Calculated properties

AlP:C (F-43m, [C] = 1.5×10²¹ cm⁻³, 6.25% of the Al sublattice), without spin-orbit coupling, periodic arrangement of neutral dopant atoms, undoped bulk r2SCAN cell dimensions
functional: r2SCAN meta-GGA
remark: not checked against measurements
calculated mean energy of the majority-spin impurity band in the gap (above the valence band edge): 1.55 eV
calculated bottom of the majority-spin impurity band in the gap (above the valence band edge): 1.29 eV
calculated top of the majority-spin impurity band in the gap (above the valence band edge): 1.64 eV
filling of the majority-spin impurity band in the gap: 90 %
share on C of the majority-spin impurity band in the gap: 23 %
share on C's neighbors of the majority-spin impurity band in the gap: 41 %

MoTe2 (2H polytype, P63/mmc) containing 5.4×10²⁰ F atoms per cm³ on 2.08% of its Te lattice sites, bulk layered host, neutral dopants in periodic supercell geometry, lattice held at undoped r2SCAN+rVV10 values, site sym. m, w/o SOC
functional: r²SCAN on r²SCAN+rVV10 geometries
remark: not checked against measurements; another form is close in energy, and other methods may prefer it
calculated mean energy of the majority-spin impurity band in the gap (above the valence band edge): 0.22 eV
calculated bottom of the majority-spin impurity band in the gap (above the valence band edge): 0.20 eV
calculated top of the majority-spin impurity band in the gap (above the valence band edge): 0.25 eV
filling of the majority-spin impurity band in the gap: 100 %
share on F of the majority-spin impurity band in the gap: 4 %
share on F's neighbors of the majority-spin impurity band in the gap: 52 %

α-Ga2O3 (R-3c) with W on 1.56% of the Ga sites (6.5×10²⁰ cm⁻³), periodic array of neutral dopants, at the undoped r2SCAN lattice, no spin-orbit coupling
functional: TASK on r²SCAN geometries
remark: not checked against measurements
calculated mean energy of the majority-spin impurity band in the gap (above the valence band edge): 3.80 eV
calculated bottom of the majority-spin impurity band in the gap (above the valence band edge): 3.77 eV
calculated top of the majority-spin impurity band in the gap (above the valence band edge): 3.87 eV
filling of the majority-spin impurity band in the gap: 100 %
share on W of the majority-spin impurity band in the gap: 79 %
share on W's neighbors of the majority-spin impurity band in the gap: 13 %

Ge-doped InAlP2 (P-4m2, 1.4×10²¹ cm⁻³, 12.5% of Al sites substituted), ordered alloy, neutral dopants in a periodic supercell, undoped r2SCAN lattice parameters, without SOC
functional: LAK on r²SCAN geometries
remark: not checked against measurements
calculated mean energy of the majority-spin impurity band in the gap (above the valence band edge): 1.77 eV
calculated bottom of the majority-spin impurity band in the gap (above the valence band edge): 1.47 eV
calculated top of the majority-spin impurity band in the gap (above the valence band edge): 1.88 eV
filling of the majority-spin impurity band in the gap: 99 %
share on Ge of the majority-spin impurity band in the gap: 29 %
share on Ge's neighbors of the majority-spin impurity band in the gap: 45 %

Zn2SnO4 (P4122):Mo_Zn 12.5%, 3.1×10²¹ cm⁻³, periodic supercell, dopant charge state q = 0, site next to 6 O, undoped r2SCAN cell parameters, SOC not included
functional: HSE06 on r²SCAN geometries
remark: not checked against measurements; the valence band edge is ill-defined
calculated mean energy of the majority-spin impurity band in the gap (above the valence band edge): 1.93 eV
calculated bottom of the majority-spin impurity band in the gap (above the valence band edge): 1.53 eV
calculated top of the majority-spin impurity band in the gap (above the valence band edge): 2.13 eV
filling of the majority-spin impurity band in the gap: 100 %
share on Mo of the majority-spin impurity band in the gap: 78 %
share on Mo's neighbors of the majority-spin impurity band in the gap: 14 %

3C-SiC (F-43m) with Mn on 3.12% of the Si sites (1.5×10²¹ cm⁻³), periodic array of neutral dopants, at the undoped r2SCAN lattice, no spin-orbit coupling
functional: TASK on r²SCAN geometries
remark: not checked against measurements
calculated mean energy of the majority-spin impurity band in the gap (above the valence band edge): 1.43 eV
calculated bottom of the majority-spin impurity band in the gap (above the valence band edge): 1.20 eV
calculated top of the majority-spin impurity band in the gap (above the valence band edge): 1.59 eV
filling of the majority-spin impurity band in the gap: 33 %
share on Mn of the majority-spin impurity band in the gap: 43 %
share on Mn's neighbors of the majority-spin impurity band in the gap: 28 %

P-3m1 HfS2 doped with 3.1×10^20 cm^-3 V on Hf sites (2.08% substitution), bulk layered structure, periodically repeated neutral impurities, r2SCAN+rVV10 lattice of the pure host, spin-orbit coupling not included
functional: TASK on r²SCAN+rVV10 geometries
remark: not checked against measurements
calculated mean energy of the majority-spin impurity band in the gap (above the valence band edge): 0.63 eV
calculated bottom of the majority-spin impurity band in the gap (above the valence band edge): 0.61 eV
calculated top of the majority-spin impurity band in the gap (above the valence band edge): 0.66 eV
filling of the majority-spin impurity band in the gap: 0.0 %
share on V of the majority-spin impurity band in the gap: 80 %
share on V's neighbors of the majority-spin impurity band in the gap: 12 %